{"compound": "tetragonal Ag2Zn3SiAs4", "space_group": "I-42m", "method": "r²SCAN+rVV10", "magnetic moment [μB per atom]": 0.00}
{"compound": "NbVS3", "space_group": "P321", "method": "r²SCAN+rVV10", "magnetic moment [μB per atom]": 0.00}
{"compound": "tetragonal V-Ni compound V4Ni5", "space_group": "I4/mmm", "method": "r2SCAN", "magnetic moment [μB per atom]": 0.00}
{"compound": "trigonal molybdenum carbide (MoC2)", "space_group": "P321", "method": "r2SCAN", "magnetic moment [μB per atom]": 0.00}
{"compound": "Fe3TeI5", "space_group": "Cm", "method": "r²SCAN+U+rVV10", "remark": "the magnetic order is undecided", "magnetic moment [μB per atom]": 0.11}
{"compound": "tetragonal scandium vanadium oxide (Sc3VO)", "space_group": "P4/mmm", "method": "r2SCAN", "magnetic moment [μB per atom]": 0.00}
{"compound": "monoclinic yttrium rhodium titanium oxide (YRhTiO5)", "space_group": "P21/c", "method": "r2SCAN", "magnetic moment [μB per atom]": 0.00}
{"compound": "Zr4CoPd4Pb4", "space_group": "P-43m", "method": "r2SCAN", "magnetic moment [μB per atom]": 0.00}
{"compound": "monoclinic calcium titanium selenide (Ca2TiSe4)", "space_group": "C2/m", "method": "r2SCAN", "magnetic moment [μB per atom]": 0.00}
{"compound": "monoclinic lithium silver aluminum sulfide (LiAgAl2S4)", "space_group": "Pc", "method": "r²SCANh", "magnetic moment [μB per atom]": 0.00}
{"compound": "cubic gadolinium iridium silicide (GdIrSi)", "space_group": "P213", "method": "r2SCAN", "remark": "the magnetic order is undecided", "magnetic moment [μB per atom]": 0.00}
{"compound": "rhombohedral lithium rhodium sulfide (LiRhS2)", "space_group": "R-3m", "method": "r²SCANh", "magnetic moment [μB per atom]": 0.00}
{"compound": "orthorhombic Cr-Al compound CrAl2", "space_group": "Cmcm", "method": "r2SCAN", "magnetic moment [μB per atom]": 0.00}
{"compound": "orthorhombic palladium aluminate (PdAl2O4)", "space_group": "Imma", "method": "r2SCAN", "magnetic moment [μB per atom]": 0.00}
{"compound": "tetragonal molybdenum boride (Mo4B)", "space_group": "P4/mbm", "method": "r2SCAN", "magnetic moment [μB per atom]": 0.00}
{"compound": "rhombohedral thorium monocarbide (ThC)", "space_group": "R3m", "method": "r2SCAN", "magnetic moment [μB per atom]": 0.00}
{"compound": "monoclinic ruthenium oxide (Ru3O4)", "space_group": "P21/c", "method": "r2SCAN", "magnetic moment [μB per atom]": 0.00}
{"compound": "orthorhombic chromium(II) orthosilicate (Cr2SiO4)", "space_group": "Fddd", "method": "r²SCANh", "magnetic moment [μB per atom]": 0.00}
{"compound": "hexagonal molybdenum cobalt arsenide (Mo2CoAs3)", "space_group": "P63/mmc", "method": "r²SCAN+rVV10", "remark": "the magnetic order is undecided", "magnetic moment [μB per atom]": 0.00}
{"compound": "ZnIn2SiN4", "space_group": "Pmn21", "method": "r2SCAN", "magnetic moment [μB per atom]": 0.00}
{"compound": "orthorhombic titanium tantalum nitride (TiTa3N6)", "space_group": "F222", "method": "r2SCAN", "magnetic moment [μB per atom]": 0.00}
{"compound": "orthorhombic hafnium silver boride (Hf2Ag3B3)", "space_group": "Cmcm", "method": "r2SCAN", "magnetic moment [μB per atom]": 0.00}
{"compound": "orthorhombic scandium gallium nitride (ScGa2N3)", "space_group": "Imm2", "method": "r2SCAN", "magnetic moment [μB per atom]": 0.00}
{"compound": "orthorhombic ordered In0.5Ga0.5Sb2", "space_group": "F222", "method": "r²SCAN+rVV10", "magnetic moment [μB per atom]": 0.00}
{"compound": "tetragonal calcium cobalt nitride (CaCo4N4)", "space_group": "I4/m", "method": "r2SCAN", "magnetic moment [μB per atom]": 0.00}
{"compound": "tetragonal Mn-Pd-Ga compound Mn3PdGa8", "space_group": "P4/mmm", "method": "r2SCAN", "magnetic moment [μB per atom]": 0.13}
{"compound": "triclinic manganese iron boride (MnFe5B3)", "space_group": "P-1", "method": "r2SCAN", "magnetic moment [μB per atom]": 1.59}
{"compound": "triclinic nickel scandium telluride (Ni2Sc2Te5)", "space_group": "P-1", "method": "r²SCAN+rVV10", "remark": "the magnetic order is undecided", "magnetic moment [μB per atom]": 0.00}
{"compound": "monoclinic yttrium cobalt titanium nitride (Y2CoTi2N5)", "space_group": "C2/m", "method": "r2SCAN", "remark": "the magnetic order is undecided", "magnetic moment [μB per atom]": 0.00}
{"compound": "FeGa2Te5", "space_group": "Pmn21", "method": "r²SCAN+rVV10", "magnetic moment [μB per atom]": 0.00}
{"compound": "monoclinic barium ruthenium oxide (Ba3RuO5)", "space_group": "P21/m", "method": "r2SCAN", "remark": "the magnetic order is undecided", "magnetic moment [μB per atom]": 0.22}
{"compound": "rhombohedral platinum tin oxide (PtSnO)", "space_group": "R-3m", "method": "r²SCAN+rVV10", "magnetic moment [μB per atom]": 0.00}